DFT results

PET-OMAD-S (machine-learned potential) run on tungsten silicide (WSi2) (No. 225) finished: energy relative to the MoSi2 type structure = 821.0 meV/atom